Compound, Theory, Remark, Segregation energy from its most stable site in bulk Cu (negative if bound) [eV]
Ru diffusion in fcc Cu along the Σ3 (111) symmetric tilt grain boundary with tilt axis [11̄0], DFT (r2SCAN), this method missed its lab check, 0.02